DFT results

Within PET-MAD (a learned potential), O migration along the O-Si⁴⁺-O path in a-SiO2 (model A, site 124, Si-O-Si angles 156° and 129°) is found to have a ΔE of the hop of -0.365 eV and a diffusion barrier of 1.29 eV.
Within PET-MAD (a learned potential), B migration in the +1 charge state along the O–Si⁴⁺–O path at a thick, rough Si(001)/SiO2 interface (model C, around site 30, Si–O–Si angles 143° and 137°) is found to have a ΔE of the hop of 0.164 eV and a diffusion barrier of 1.89 eV.